CdCaLi₄Si₂ (R3̄m); DFT-PBE; formation enthalpy: -0.20 eV atom⁻¹
CdBeSeTe (R3m); DFT-r2SCAN (remark: doubtful: it includes the strain energy of another functional's geometry); formation enthalpy: -0.23 eV atom⁻¹
InGa2SbBi2 (P3m1); vdW-DF-cx; formation enthalpy: 0.01 eV atom⁻¹
TiAl (R-3m); DFT-PBE; formation enthalpy: -0.19 eV atom⁻¹ [experimental value: TiAl (L10 (γ), P4/mmm): formation enthalpy -75.3 kJ/mol (298 K)]